DFT results

| Formula | Symmetry | Case | Functional | Remark | Result |
|---|---|---|---|---|---|
| MgZr₁₂Al₃ | #123 | Al-site Sn (Sn_Al) (site 1 of 2), 1 in 6 | r²SCAN | - | density of states within about 0.4 eV of the Fermi level 0.884 states/eV per atom |
| Mg₃Co₄Si₄ | #217 | - | optB88-vdW | - | density of states within about 0.4 eV of the Fermi level 0.414 states/eV per atom |
| CoAgAl₂ | #119 | (100) slab, 11.0 Å film | HSE | - | calculated band gap 0.00 eV |
| SrCuInS₃ | #63 | S-site As (As_S) (6-fold site), 1 in 18 | r²SCAN | - | calculated widest gap near the Fermi level 0.448 eV; calculated gap between filled and empty levels 0.000 eV |
| In₄FeRu₃Ga₄ | #44 | - | PET-OMat-S (machine-learned potential) | doubtful: the cell and its end members may not have kept one structure | energy of mixing from InRuGa and InFeGa in the Cmcm structure 14.35 meV/atom |
| Rb₃O₄F | #139 | - | GGA-PBEsol | - | bulk modulus 24 GPa |
| MnCoAl | #129 | - | MACE-MPA-0 (machine-learned potential) | - | shear modulus (Hill average) 97.40 GPa; Young's modulus (Hill average) 244.5 GPa; elastic constant C11 254.4 GPa; elastic constant C12 100.9 GPa; elastic constant C13 140.2 GPa; elastic constant C33 227.8 GPa |
| PdSe (palladium(II) selenide) | #160 | - | mBEEF | - | density of states within about 0.4 eV of the Fermi level 0.458 states/eV per atom |
| Na₂CoS₂ | #72 | - | GGA-PBEsol | - | lattice constant a 6.192 Å; lattice constant b 11.36 Å; lattice constant c 5.475 Å |
| MnFeAl₄ | #123 | (101) slab, 8.5 Å film | GGA-PBEsol | doubtful | density of states within about 0.2 eV of the Fermi level 0.669 states/eV per atom; spin polarisation near the Fermi level -4.33 %; largest spin moment on one atom 2.703 μB |
| Ba₅SnS₆ | #12 | - | GGA-PBEsol | - | volume 30.4 Å³ per atom |
| TlSe-type InGaTe2 | I4/mcm | (100) surface, 8.3 Å film | HSE | doubtful: it includes the strain energy of another functional's geometry | surface energy 0.12 J/m² |